DFT results

| Compound | Symmetry | Case | Theory | Ionisation energy [eV] |
|---|---|---|---|---|
| Al2TeSe2 | No. 109 | (110) surface plane | r2SCAN meta-GGA | 5.62 |
| LiSrSb | Pnma | (210) surface | r2SCAN meta-GGA | 4.00 |
| Lu2Mo4O15 | No. 14 | (100) surface plane | r2SCAN meta-GGA | 8.50 |
| ScAlO3 perovskite | No. 62 | (121) surface plane | r2SCAN meta-GGA | 6.84 |